First-principles data

formula  space group  system  method  remark  result
rhombohedral Bi2Se3  R-3m  P on Bi's site, with the pure elements as reservoirs  HSE06  not checked against measurements  ΔHf (EF = E_VBM + Eg/2) 1.14 eV; energetically most favorable charge state, Fermi level halfway between VBM and CBM 0.00 e; defect formation energy of the +2 charge state for EF at the valence band edge 0.97 eV; defect formation energy of the 0 charge state for EF at the valence band edge 1.14 eV
orthorhombic N5Ta3  -  Be_{Ta} defect, 8f Wyckoff site, 6 N neighbours at a mean 2.09 Å, elemental reservoirs  rev-vdW-DF2 with HSE06 band edges  not checked against measurements  ΔHf (EF = E_VBM + Eg/2) 4.49 eV; energetically most favorable charge state, Fermi level halfway between VBM and CBM -3 e